Simulation summary

formula & symmetry & case & theory & result \\
\hline
Ga5Cd3Mg & Fmm2, no. 42 & - & PBEsol & enthalpy of formation 0.00 eV per atom \\
CuKH2 & I-42d, no. 122 & Va_H⁰ center, 32-atom supercell & WC & net spin magnetisation per cell 0.926 Bohr magnetons; largest atomic spin magnetic moment 0.048 Bohr magnetons \\